According to AM05, O6 Pb2 Ru1 Ta1 [P4/mmm] ((110) plane strained biaxially by +2%) has a density of states N(E) averaged over approximately E_F ± 0.2 eV of 0.352 states/eV per atom, a spin polarization near E_F of -24.09 % and a maximum local spin moment of 0.577 Bohr magnetons. At the rev-vdW-DF2 level, Hf4 Ir3 Mo1 [I4/mmm] shows a density of states N(E) averaged over approximately E_F ± 0.2 eV of 0.379 states/eV per atom. According to PBEsol, Ga1 Y1 [Cmcm] has a density of states N(E) averaged over approximately E_F ± 0.2 eV of 0.875 states/eV per atom, an average v_F of 2.909 10⁵ m/s, a VRH shear modulus G of 45.51 GPa, an E_Hill of 113.2 GPa, an isotropic Poisson ratio (VRH) of 0.243 and a v_L (polycrystal) of 4.856 km s⁻¹. According to vdW-DF-cx, Al2 Pd5 U1 [I4/mmm] has a density of states N(E) averaged over approximately E_F ± 0.2 eV of 1.092 states/eV per atom, a spin polarization near E_F of 78.85 % and a maximum local spin moment of 2.019 Bohr magnetons. According to BEEF-vdW, Ca1 F6 In1 [Fm-3m] ((001) plane strained biaxially by +3%) (remark: doubtful: the average over energy may be far from the value at the Fermi level itself, and can even change the other way) has a density of states N(E) averaged over approximately E_F ± 0.2 eV of 1.812 states/eV per atom. According to r²SCAN+rVV10, 1T-NbS2 [P-3m1] has a density of states N(E) averaged over approximately E_F ± 0.2 eV of 0.593 states/eV per atom and an average v_F of 4.576 10⁵ m/s. According to r²SCAN, Co1 Ni1 Pt1 Si6 [Imm2] has a density of states N(E) averaged over approximately E_F ± 0.2 eV of 0.135 states/eV per atom. According to PBEsol, Au1 Cd2 Pd5 [I4/mmm] has a density of states N(E) averaged over approximately E_F ± 0.2 eV of 0.672 states/eV per atom. According to AM05, Pd3 Pt3 V2 [Pmmm] (same cell size and shape as Nb2Pd3Pt3) has a density of states N(E) averaged over approximately E_F ± 0.2 eV of 0.952 states/eV per atom, a spin polarization near E_F of 32.68 % and a maximum local spin moment of 0.675 Bohr magnetons. At the GFN1-xTB (tight binding) level, S4 Se1 Te1 Ti3 [P3m1] (8 GPa) shows a density of states N(E) averaged over approximately E_F ± 0.2 eV of 1.517 states/eV per atom. According to WC, Sr2Pd3ZnGa4 [P-4m2] has a density of states N(E) averaged over approximately E_F ± 0.2 eV of 0.526 states/eV per atom. At the revTPSS level, PdPtSi2 [P4mm] shows a density of states N(E) averaged over approximately E_F ± 0.2 eV of 0.207 states/eV per atom and an average v_F of 6.935 10⁵ m/s. At the PBEsol level, MnCrP2 [P63/mmc] shows a density of states N(E) averaged over approximately E_F ± 0.2 eV of 0.635 states/eV per atom, a spin polarization near E_F of -5.97 %, a VRH shear modulus G of 117.1 GPa, an E_Hill of 289.2 GPa, a C11 of 257.2 GPa and a C12 of 98.05 GPa. According to AM05, GaBiO [R-3m] has a density of states N(E) averaged over approximately E_F ± 0.2 eV of 0.301 states/eV per atom. At the WC level, In4 Ir1 Sc5 [P4/mmm] shows a density of states N(E) averaged over approximately E_F ± 0.2 eV of 0.859 states/eV per atom. At the rMGGAC level, C1 Ga1 Mo1 Re1 [P-3m1] (same cell size and shape as MoMnGaC) shows a density of states N(E) averaged over approximately E_F ± 0.2 eV of 0.735 states/eV per atom. According to HLE17, C4 Nb4 Ti1 [I4/m] (-2% [110] uniaxial strain) has a density of states N(E) averaged over approximately E_F ± 0.2 eV of 0.439 states/eV per atom. At the v2-sregTM level, Pd2 Y1 [Fd-3m] shows a density of states N(E) averaged over approximately E_F ± 0.2 eV of 0.499 states/eV per atom. At the r²SCAN level, La4CoBi2 [I4/mmm] shows a density of states N(E) averaged over approximately E_F ± 0.2 eV of 0.755 states/eV per atom. At the LDA level, NiZn2In [P63/mmc] shows a density of states N(E) averaged over approximately E_F ± 0.2 eV of 0.292 states/eV per atom. At the rVV10 level, SnReTe4 [C2/m] shows a density of states N(E) averaged over approximately E_F ± 0.2 eV of 0.682 states/eV per atom, a spin polarization near E_F of 1.30 % and a maximum local spin moment of 0.766 Bohr magnetons. At the HSE06 level, Ba1 Cu2 Mg1 P2 [P-3m1] shows a density of states N(E) averaged over approximately E_F ± 0.2 eV of 0.027 states/eV per atom. At the HISS level, Al5 Co4 W1 [P4/mmm] (remark: doubtful: the cells may be in different spin or electronic states, so their differences needn't come from the stated change) shows a density of states N(E) averaged over approximately E_F ± 0.2 eV of 0.263 states/eV per atom. According to optB88-vdW, Nb3 W2 [C2/m] (same cell size and shape as V3W2) has a density of states N(E) averaged over approximately E_F ± 0.2 eV of 0.488 states/eV per atom.